Calculated properties

We ran HSE06 hybrid DFT on In<sub>4</sub>MnMgSe<sub>8</sub> in R3m (remark: not the ground state; doubtful: it includes the strain energy of another functional's geometry) and found that its formation energy is -0.79 eV/atom. We ran HSE06 hybrid DFT on Cu<sub>3</sub>Nb<sub>4</sub> in P6/mmm and found that its volume is 15.2 Å³/atom. When Fe<sub>2</sub>CrMgB<sub>4</sub> in Pmmm is calculated with rVV10, the formation energy is -0.27 eV/atom. Experimentally, unstrained Ga2ZnO4 (Fd-3m) has a density of 6.1544 g/cm³. When cubic spinel Ga<sub>2</sub>ZnO<sub>4</sub> (uniaxial strain ε = +0.8% along [001]) is calculated with HSE06 hybrid DFT, the density is 6.113 g/cm³, the mean distance to the nearest neighbour is 1.986 Å, the shortest distance from Zn to its first shell of neighbours is 1.984 Å, the longest distance from Zn to its first shell of neighbours is 1.984 Å and the mean transverse strain is -0.264 %. We ran DFT (PBEsol) on LiAuBr2 in R-3m and found that its mean electron effective mass is 0.40 m_e. We ran r2SCAN meta-GGA on Si2CGe in Cmm2 (+2% uniaxial strain along [001]) and found that its longest distance from C to its first shell of neighbours is 2.072 Å and its mean transverse strain is -0.489 %. We ran MACE-MPA-0 (machine-learned potential) on MoPd4 in I4/m and found that its volume is 15.3 Å³/atom. We ran r2SCAN+SOC on Ir3CuAl4 in I4/mmm (I4/mmm order with 50% unlike pairs) and found that its density of states within about 0.4 eV of the Fermi level is 0.240 states/eV per atom.